First-principles data

With HSE, we obtain for the Y_Hf–W_Hf center in monoclinic HfO2 (in its lowest form at each charge) (remark: not checked against measurements) a transition level above valence band (+1/0) of 3.05 eV, a pressure coefficient of the transition level's height above the valence band (+1/0) of 4 meV/GPa and a pressure coefficient of the transition level's depth below the conduction band (+1/0) of -4 meV/GPa. With HSE, we obtain for an As vacancy near the interface of In0.5Al0.5As strained in-plane to the In0.5Ga0.5As(001) lattice (2.2 Å into the In0.5Al0.5As from interface 1, at a site bonded to 2 Al + 2 In) (remark: one site in one model; includes a wider rearrangement of the stack; this method missed its lab check) an effective correlation energy U (charge -1) of 0.63 eV. With GGA-PBEsol, we obtain for Y-doped wurtzite Al0.67Sc0.33N with Y on 16.7% of cation sites ((0001) film at -1% biaxial strain, one quasi-random Al24Sc16Y8N48 cell, uniform polarization reversal through the layered hexagonal structure) a spontaneous polarization (half the charge switched along c) of 94.1 μC/cm². With PBEsol ΔSCF on r2SCAN+rVV10 geometries, we obtain for an N atom (bonded to C and Ta; accepting an H bond from O) of intact adsorbed Ta(NtBu)(NEt2)3 on a-Al2O3 (7.2 OH/nm²) (coverage 0.45 per nm²) (remark: not checked against measurements; one small patch, and a learned potential made the glass; the surface is metastable, as it has a lower form; at best metastable, as a reacted form is lower) a core-level N 1s binding-energy shift (relative to N bonded to C and Ta in gaseous Ta(NtBu)(NEt2)3) of -0.52 eV. With PBEsol on HSE06 geometries, we obtain for a Ge dangling bond (backed by three Ge) (charge -1; 0.5 Å into the Ge from the interface; nearest its centre are Ge at 0.0 Å, Ge at 2.5 Å and Ge at 2.5 Å) in a stack of GeO2 on Ge(111) (remark: atoms' shifts narrowly missed their lab check; one small model of the interface) an initial-state Ge 2p binding-energy shift caused by the defect (one atom 3.8 Å from the defect's centre) of -0.28 eV, an initial-state Ge 2p binding-energy shift caused by the defect (one atom 3.9 Å from the defect's centre) of -0.27 eV, an initial-state Ge 2p binding-energy shift caused by the defect (mean over 2 atoms 4.0 Å from the defect's centre) of -0.27 eV, an initial-state O 1s binding-energy shift caused by the defect (one atom 4.1 Å from the defect's centre) of -0.21 eV, an initial-state Ge 2p binding-energy shift caused by the defect (one atom 4.1 Å from the defect's centre) of -0.28 eV and an initial-state Ge 2p binding-energy shift caused by the defect (one atom 4.2 Å from the defect's centre) of -0.26 eV. Calculations on Ir diffusion via vacancies in RhAl intermetallic (Pm-3m) (on Rh's site, paired with a vacancy of Rh) with PBEsol on r2SCAN geometries (remark: not checked against measurements; activation energies built on it missed their lab check) yield a migration barrier (in all three dimensions) of 4.25 eV and a top of the highest hop in which the guest moves (above the lowest guest-vacancy pair) of 4.25 eV. Calculations on an In atom (neighbours O at 2.03, 2.06, 2.11 and 2.13 Å; nearest metal Zn at 3.09 Å; 7.7 Å from the defect) at an O vacancy holding one H (charge 0; as H on metal; the missing O was bonded to 1 In and 2 Ga; nearest metals Ga at 1.7 Å, Ga at 1.7 Å, Zn at 2.9 Å, In at 3.4 Å and Zn at 3.5 Å) in amorphous InGaZnO4 (cooled at 270 K/ps) with LAK on r2SCAN geometries (remark: not checked against measurements; a learned potential made the glass; the isotropic part lacks core polarization; this form is never the stable one in HSE06) yield an isotropic ¹¹⁵In hyperfine coupling of 85.0 MHz, a principal ¹¹⁵In hyperfine value (smallest in size) of 81.0 MHz, a principal ¹¹⁵In hyperfine value (middle in size) of 82.0 MHz and a principal ¹¹⁵In hyperfine value (largest in size) of 91.0 MHz. With HSE06 on r2SCAN geometries, we obtain for an O atom (bonded to 1 In, 1 Ga and 2 Zn; 2.77 Å from the defect) at an O vacancy holding two H (charge 0; as two H on metals; the missing O was bonded to 1 Ga and 2 Zn; nearest metals Ga at 1.9 Å, Zn at 1.9 Å, Zn at 2.1 Å, Zn at 3.1 Å and Ga at 3.3 Å) in amorphous In-Ga-Zn-O (In:Ga:Zn = 1:1:2) (remark: such values missed their lab check; a learned potential made the glass) a quadrupole coupling C_Q of ¹⁷O of -2.81 MHz. With RPBE at r2SCAN's lattice, we obtain for Cl on O's site next to interstitial O in monoclinic ZrO2 (P21/c) (charge +1, at a 3-fold site of O, C1 symmetry) a bond length O-O (at the defect) of 1.498 Å. Calculations on the reaction PH3* → PH2* + H* on Co/Si-terminated CoSi2(110) with harmonic transition-state theory on r2SCAN+rVV10//rev-vdW-DF2 (remark: the same calculation in rev-vdW-DF2 missed its lab check on barriers) yield a log10 of the forward rate constant in s⁻¹ (200 °C) of 4.9, a log10 of the forward rate constant in s⁻¹ (300 °C) of 6.2, a log10 of the forward rate constant in s⁻¹ (400 °C) of 7.1, a log10 of the backward rate constant in s⁻¹ (300 °C, per site at unit coverages) of 4.4 and a log10 of the reaction probability per collision from the gas (300 °C) of 0.0. Calculations on sulfur-doped GaSb (F-43m) with a dopant concentration of 2.7×10²⁰ atoms/cm³ (1.56% of the antimony replaced) (periodic array of neutral dopants, at the undoped r2SCAN+rVV10 lattice, no spin-orbit coupling) with TASK on r2SCAN geometries (remark: not checked against measurements; the sampled k-points may miss some valleys) yield a Fermi level above the conduction band edge (undoped host with as many electrons in jellium) of 0.427 eV. Calculations on the band of the bend of SiH bonded to Ge and two Si (2 modes per cell) at the reacting site after the step GeH4(g) → GeH3* + H* (at two bonded surface atoms (bare Ge and bare Ge)) on otherwise hydrogen-terminated Si(110) surface (1.3 nm² cell) with r2SCAN+rVV10 (remark: the product may have lower forms) yield a harmonic wavenumber (intensity-weighted mean) of 627 cm-1 and a harmonic wavenumber with D in place of H of 472 cm-1. With transition-state theory on r2SCAN+rVV10, we obtain for the reaction Ga-O + NH3 → Ga-NH2 + H-O of one molecule with one Ga-O bond in Ga2O3 in non-crystalline form (at one 1.79 Å bond picked for a low transition state and for a low product, with the attacked Ga bonded to 4 O, and the leaving O to 2 Ga at an angle of 103° to the bond) (remark: not checked against measurements; a learned potential made the glass; other bonds change too; may be several orders of magnitude too high; the search is unsure in glasses with a metal; rough, as the saddle's unstable mode wasn't resolved; the attacked bond doesn't fully break; no tunnelling or back reaction) a log10 of the rate constant in s⁻¹ (once the molecule is beside the bond, 25 °C) of -0.4. With HSE06+D3(BJ), we obtain for a V_S carrying 2 extra F atoms near the amorphous HfO2/single-layer MoS2 interface (1.5 Å into the monolayer MoS2 from interface 1) (remark: one site in one model) a net spin moment (charge state -1) of 1 μB and a largest Hirshfeld spin of one atom, on Mo (charge state -1) of 0.79 μB. Calculations on an In atom (bonded to 5 O; to 4 O without the defect; 2.65 Å from the defect) at interstitial H (charge +1; as a hydroxyl; nearest metals Zn at 2.4 Å, In at 2.7 Å, In at 2.8 Å, In at 3.0 Å and In at 3.5 Å) in a-In-Zn-O (cation ratio In:Zn = 5:1) with r²SCAN (remark: such values missed their lab check, which had only other elements; a learned potential made the glass) yield a quadrupole coupling C_Q of ¹¹⁵In of -215 MHz and a field-gradient asymmetry η of 0.26. With r2SCAN+rVV10//rev-vdW-DF2, we obtain for the reaction SiH4* → SiH3* + H* on Si-terminated NiSi2(111) precovered with 9.5 Cl per nm² (1.15 nm² cell) (remark: not checked against measurements; the surface itself rearranges; the layer rearranges into a higher form than its reference, and a lower one may exist) a reaction energy (each species adsorbed separately) of 0.45 eV.